Within the free ion's multiplets, PrBr₂Cl in P2₁/m is found to have a free f ion's effective moment at 300 K of 3.6 μB.